First-principles data

HSE06 gives Tc on Zr's site in monoclinic ZrO2 (space group P21/c) (charge +2, spin 1/2, about C1 symmetry, nucleus: O with 1 Tc at 1.97 Å and 3 Zr at 2.23 to 2.38 Å, 1.97 Å from the atom with the most spin) a Fermi contact hyperfine coupling a_iso of ¹⁷O of -0.88 MHz, a ¹⁷O dipolar hyperfine coupling T (A∥ = a_iso + 2T) of -6.65 MHz, a CQ(¹⁷O) of -5.06 MHz, an EFG asymmetry parameter η of 0.56, a N↑ − N↓ in the atom's Voronoi cell of 0.023 electrons and a site-projected net spin of p character (PAW sphere) of 0.010 electrons.

r²SCAN+rVV10 gives the band of the antisymmetric N-H stretch of hydrogen-bonded NH2 bonded to Hf and Si (one mode per cell) at the reacting site before the step N-HfCl3* + N2H4 → N-HfCl2(NHNH2)* + HCl (earlier: HfCl4 binds at N-H and loses Cl as HCl) on NH2/NH-terminated β-Si3N4(0001) (6.0 NH2 nm⁻², 6.0 NH nm⁻²) (cell covering 1.5 square nanometres) (remark: such values missed their lab check in r2SCAN+rVV10; rough for a hydrogen-bonded group) an anharmonic wavenumber estimated from a Morse potential of 3301 cm⁻¹.